Computed values

According to r²SCAN on HSE06 geometries, the complex formed by a phosphorus atom occupying a silicon lattice site and an oxygen vacancy in α-quartz SiO$_2$ (charge 0, spin 1/2, about C1 symmetry, nucleus: P with 3 O at 1.60 to 1.64 Å, part of the defect, 2.62 Å from the atom with the most spin) (remark: the isotropic part lacks core polarization) has an isotropic ³¹P hyperfine coupling a of 1680 MHz and an axial ³¹P hyperfine coupling b (A∥ = a + 2b) of 85.0 MHz.

At the DD-PBE0 on HSE06 geometries level, an indium vacancy in ZB InP (charge 0, spin 1/2, about Cs symmetry, nucleus: P with 4 In at 2.55 to 2.59 Å, 2.59 Å from the atom with the most spin) (remark: a lower, rearranged state exists; the state is in doubt; the isotropic part lacks core polarization) shows an isotropic ³¹P hyperfine coupling a of 152 MHz and an axial ³¹P hyperfine coupling b (A∥ = a + 2b) of 17.2 MHz.

At the DD-PBE0 on HSE06 geometries level, a phosphorus vacancy in zinc-blende GaP (charge -2, spin 1/2, about C2 symmetry, nucleus: P with 4 Ga at 2.35 to 2.56 Å, 2.56 Å from the atom with the most spin, mean of 2 alike) (remark: this charge is never the stable one; the isotropic part lacks core polarization) shows an isotropic ³¹P hyperfine coupling a of 240 MHz and an axial ³¹P hyperfine coupling b (A∥ = a + 2b) of 11.3 MHz.

At the r²SCAN on HSE06 geometries level, the complex formed by a carbon atom occupying a nitrogen lattice site and a phosphorus atom occupying a silicon lattice site in beta-Si$_3$N$_4$ (charge -1, spin 1/2, on the N site with 3 Si at a mean 1.74 Å, about Cs symmetry, nucleus: P with 1 C at 1.71 Å and 3 N at 1.73 to 1.82 Å, part of the defect and with the most spin) (remark: this charge is never the stable one; the isotropic part lacks core polarization) shows an isotropic ³¹P hyperfine coupling a of 2903 MHz and an axial ³¹P hyperfine coupling b (A∥ = a + 2b) of 112 MHz.

According to HSE06 hybrid DFT, a phosphorus atom occupying an oxygen lattice site in β-Ga$_2$O$_3$ (space group C2/m, monoclinic) (charge +2, spin 1/2, on the O site with 3 Ga at a mean 1.91 Å, about C1 symmetry, nucleus: P with 1 O at 1.64 Å and 2 Ga at 2.24 to 2.38 Å, part of the defect and with the most spin) (remark: this charge is never the stable one; the isotropic part lacks core polarization) has an isotropic ³¹P hyperfine coupling a of 177 MHz and an axial ³¹P hyperfine coupling b (A∥ = a + 2b) of 245 MHz.

At the r²SCAN on HSE06 geometries level, the complex formed by a phosphorus atom occupying a carbon lattice site and a carbon vacancy in 4H-SiC (4H polytype, charge +2, spin 1/2, on the quasi-cubic site of C and the quasi-cubic site of C, about C1 symmetry, nucleus: P with 4 Si at 2.16 to 2.21 Å, part of the defect, 3.56 Å from the atom with the most spin) (remark: the isotropic part lacks core polarization) shows an isotropic ³¹P hyperfine coupling a of -3.31 MHz and an axial ³¹P hyperfine coupling b (A∥ = a + 2b) of 3.90 MHz.

According to r²SCAN on HSE06 geometries, a phosphorus atom occupying a silicon lattice site in Si$_2$N$_2$O (space group Cmc2$_1$, orthorhombic) (charge 0, spin 1/2, about C1 symmetry, nucleus: P with 1 O at 1.69 Å and 3 N at 1.70 to 1.81 Å, part of the defect and with the most spin) (remark: this charge is never the stable one; the isotropic part lacks core polarization) has an isotropic ³¹P hyperfine coupling a of 3175 MHz and an axial ³¹P hyperfine coupling b (A∥ = a + 2b) of 123 MHz.

At the r²SCAN on HSE06 geometries level, a phosphorus atom occupying an oxygen lattice site in B1 MgO (charge 0, spin 1/2, about D3d symmetry, nucleus: P with 6 Mg at 2.31 Å, part of the defect and with the most spin) (remark: the isotropic part lacks core polarization) shows an isotropic ³¹P hyperfine coupling a of 56.6 MHz and an axial ³¹P hyperfine coupling b (A∥ = a + 2b) of 248 MHz.

According to HSE06 hybrid DFT, a phosphorus atom occupying a nitrogen lattice site in hexagonal GaN (charge +1, spin 1/2, about C1 symmetry, nucleus: P with 4 Ga at 2.23 to 2.29 Å, part of the defect and with the most spin) (remark: the isotropic part lacks core polarization) has an isotropic ³¹P hyperfine coupling a of 28.4 MHz and an axial ³¹P hyperfine coupling b (A∥ = a + 2b) of 149 MHz.

At the r²SCAN on HSE06 geometries level, P on Al's site in α-Al2O3 (space group R-3c) (charge -1, spin 1/2, about C3 symmetry, nucleus: P with 3 O at 1.88 to 1.90 Å, part of the defect and with the most spin) (remark: the isotropic part lacks core polarization) shows an isotropic ³¹P hyperfine coupling a of -114 MHz and an axial ³¹P hyperfine coupling b (A∥ = a + 2b) of 331 MHz.